First-principles data

When AgAu2Sb (Pmmm) is calculated with DFT-r2SCAN, the V/N is 21.7 Å^3/atom. We ran mBEEF on Nb4W2Mo3 (P-3m1) (-1% biaxial strain in the (0001) plane) (remark: doubtful) and found that its average DOS within approximately ±0.2 eV of the Fermi level is 0.545 states/eV per atom.